Computed values

ordered Rb3P0.5As0.5 in P-6m2, #187, neutral rubidium vacancy (VRb) (next to 1 As, 3 P and 7 Rb), 24-atom host supercell, chemical potentials taken from the elemental phases | GGA-PBE | defect formation energy: 0.47 eV
Ta2NbWAl12 in Pmmm, #47, substitutional germanium on the aluminum site (GeAl) (site 1 of 6), sublattice concentration 1/24 | r2SCAN+SOC (remark: doubtful: it includes the strain energy of another functional's geometry) | substitution energy E_sub: 0.95 eV